According to r2SCAN, CoPt₂Ni₅ (I4/mmm) (-1.5% [001] uniaxial strain) has a calculated band gap of 0.0 eV.